Calculated properties

Ti6IrGa5 (Immm, no. 71) | r2SCAN | ωp: 2.38 eV | √⟨v_F²⟩: 2.26 ×10⁵ m/s | λ × ρ0: 21.4 ×10⁻¹⁶ Ω m² | lowest Drude plasma frequency: 1.81 eV | largest principal plasma frequency: 2.76 eV | figure of merit ρλ along the optimal transport axis: 15.7 ×10⁻¹⁶ Ω m²
HfZrCSb (P6_3mc, no. 186) | r2SCAN | Hf 5d electron count per atom (filled states): 3.0 | Zr 4d electron count per atom (filled states): 3.0 | zirconium 4d band centre (filled states only, Fermi level at zero): -2.88 eV | C 2p electron count per atom (filled states): 3.3 | carbon 2p band centre (filled states only, Fermi level at zero): -3.54 eV | Sb 5s electron count per atom (filled states): 1.6
YCu4Si2 (Cmmm, no. 65) | r2SCAN | ωp: 6.13 eV | √⟨v_F²⟩: 8.75 ×10⁵ m/s | λ × ρ0: 11.8 ×10⁻¹⁶ Ω m² | lowest Drude plasma frequency: 5.72 eV | largest principal plasma frequency: 6.72 eV | figure of merit ρλ along the optimal transport axis: 10.3 ×10⁻¹⁶ Ω m²
TlWH2Cl8 (P-1, no. 2) | r²SCAN+U+rVV10 | mh* (6° from c*): 1.9 mₑ | hole effective mass at 12° from [110]: 2.8 mₑ | hole effective mass at 16° from [1−10]: 8.1 mₑ